Simulation summary

compound	space group	case	functional	remark	result
BiF3(101)/PdSe(110) heterojunction	-	-	r²SCAN+rVV10 with HSE06 band edges	-	VBO (BiF3 − PdSe) -2.73 eV; CBO (BiF3 − PdSe) 1.80 eV
La2Ir3Sn intermetallic	R-3m, rhombohedral	193Ir Mössbauer spectrum	DFT (r2SCAN)	-	quadrupole splitting ΔE_Q of Ir 2.70 mm/s; principal component of the electric field gradient at the iridium site 15.2 ×10²¹ V/m²; η_Q(Ir) 0.99
La3IrIn3Sn2	P-62m	-	DFT (r2SCAN)	-	η_Q(La) 0.99; principal component of the electric field gradient at the iridium site 7.00 ×10²¹ V/m²; η_Q(Ir) 0.00
Sc3Au2Zn7	R-3m	-	DFT (r2SCAN)	-	principal component of the electric field gradient at the gold site -5.41 ×10²¹ V/m²; η_Q(Au) 0.00; magnitude of the Au quadrupole coupling constant 71.6 MHz; highest NQR transition frequency for Au 35.8 MHz
Sr6ZnTc2O12	C2/m	-	r²SCAN shifted to the HSE06 gap	-	589 nm refractive index 1.93
Tl3BS3	P2_1/m, monoclinic	boron interstitial, under the most favorable growth conditions for the defect	r²SCAN with HSE06 band edges	further charges may be stable	defect formation energy with E_F halfway between the VBM and CBM 2.24 eV
CsCr(PO4)2	C2/m	-	DFT (r2SCAN)	-	magnon stiffness 265 meV Å²; micromagnetic exchange stiffness 0.59 pJ/m
V2Pt9Al intermetallic	P4/mmm, tetragonal	-	r²SCAN with spin–orbit coupling	-	m_orb(V) for M ∥ a 0.034 Bohr magnetons
PbZrO3(011)/trigonal GeO2(10-10)	-	-	r²SCAN+rVV10	-	work of separation 1.43 J/m2; shortest nearest-neighbour distance across the interface 1.73 Å; dipole potential step across the interface -1.22 eV
Zn2MnS3	Cc	-	DFT (r2SCAN)	-	rms atomic displacement of zinc per Cartesian direction at 0 K 0.048 Å; rms atomic displacement of manganese per Cartesian direction at 0 K 0.050 Å; rms atomic displacement of sulfur per Cartesian direction at 0 K 0.051 Å
Cu2ZnGeTeS3	Cm	-	DFT (r2SCAN)	-	S rms displacement from equilibrium along a, ⟨u_a²⟩^(1/2), at 298 K 0.093 Å; rms displacement u_rms of S along [010] at T = 298 K 0.094 Å; root mean square atomic displacement (S, ∥ c, 298 K) 0.092 Å
TlCl(100)/BaSrTi2O6(110) [perovskite (100)] heterojunction	-	-	r²SCAN+rVV10 with HSE06 band edges	this method missed its lab check	CBO (TlCl − BaSrTi2O6) 0.02 eV
Ca2Au2Zn	Immm	-	DFT (r2SCAN)	-	principal component of the electric field gradient at the gold site 24.6 ×10²¹ V/m²; η_Q(Au) 0.37
ordered Sr0.5Ca1.5Si	Pmc2_1, orthorhombic	-	r²SCAN with spin–orbit coupling	The undoped crystal's own electrons and holes change the coefficient by 10 μV/K or more up to 10¹⁸ per cm³ at 600 K and up to 10¹⁹ at 900 K, and the second set's often at heavier doping and lower temperature too. Those values, of which some even have their sign reversed, hang on the gap, and on giving electrons and holes the same relaxation time. r2SCAN usually makes a gap too narrow. HSE06 gives these bands a gap of 0.81 eV	c-axis electrical conductivity per relaxation time σ/τ of the undoped material at 300 K 7.7e-06 ×10¹⁸ per Ω m s
YMnAl4 intermetallic	Pmma, orthorhombic	-	r²SCAN with spin–orbit coupling	-	orbital moment of Y for c-axis magnetisation -0.006 Bohr magnetons; orbital moment of Mn for c-axis magnetisation 0.024 Bohr magnetons; m_orb(Y) for M ∥ a -0.006 Bohr magnetons; m_orb(Mn) for M ∥ a 0.022 Bohr magnetons
LaAu4Zn2 intermetallic	I4/mmm, tetragonal	197Au Mössbauer spectrum	DFT (r2SCAN)	-	quadrupole splitting ΔE_Q of Au 1.61 mm/s; principal component of the electric field gradient at the gold site 14.7 ×10²¹ V/m²; η_Q(Au) 0.41